DFT results

| crystal | symmetry | system | functional | remark | isotropic ²⁹Si hyperfine coupling a [MHz] | axial ²⁹Si hyperfine coupling b (A∥ = a + 2b) [MHz] |
|---|---|---|---|---|---|---|
| diamond cubic Si | Fd-3m | interstitial B, charge 0, spin 1/2, about Cs symmetry, nucleus: Si with 1 B at 1.98 Å and 3 Si at 2.36 to 2.52 Å, part of the defect, 1.98 Å from the atom with the most spin | r2SCAN on HSE06 geometries | this charge is never the stable one; the isotropic part lacks core polarization | -32.4 | -10.8 |
| 3C-silicon carbide | F-43m | (Va$_{\mathrm{C}}$–Va$_{\mathrm{Si}}$) defect complex, 3C polytype, charge 0, spin 1, about C3v symmetry, nucleus: Si with 4 C at 1.88 to 1.89 Å, 4.72 Å from the atom with the most spin, mean of 3 alike | PBEsol on HSE06 geometries | the isotropic part lacks core polarization | 0.80 | -0.07 |
| alpha-quartz silicon dioxide | P3$_2$21 | (B$_{\mathrm{Si}}$–Sn$_{\mathrm{Si}}$) defect complex, charge 0, spin 1/2, about C1 symmetry, nucleus: Si with 4 O at 1.60 to 1.62 Å, 3.44 Å from the atom with the most spin | PBEsol on HSE06 geometries | the isotropic part lacks core polarization | 1.96 | -0.30 |